Computed values

(101) face of α-cristobalite (SiO₂) bearing 4.9 single silanols (≡Si–OH) per square nanometre, reaction O-WF5* + HCOOH → O-WF4(O2CH)* + HF (co-reactant's ligand exchange; following O-H* + WF6 → O-WF5* + HF; the grafted W is bonded to one O of the surface), 1.63 nm² surface cell; transition-state theory on HSE06-D3(BJ)//r2SCAN+rVV10 with a ωB97M-V cluster correction (remark: r2SCAN+rVV10 missed its lab check on barriers; a higher saddle may lie on the way; the products lie above the transition state); base-10 logarithm of the forward reaction rate (s⁻¹ per vacant site) for the gaseous reactant at 1 Torr and 100 °C -4.2; base-10 logarithm of the forward reaction rate (s⁻¹ per vacant site) for the gaseous reactant at 1 Torr and 200 °C -3.2; base-10 logarithm of the forward reaction rate (s⁻¹ per vacant site) for the gaseous reactant at 1 Torr and 300 °C -2.5; base-10 logarithm of the forward reaction rate (s⁻¹ per vacant site) for the gaseous reactant at 1 Torr and 400 °C -2.0; log10 of the rate constant (s⁻¹) for reaction from the adsorbed state at 100 °C -3.0; log10 of the rate constant (s⁻¹) for reaction from the adsorbed state at 200 °C 0.1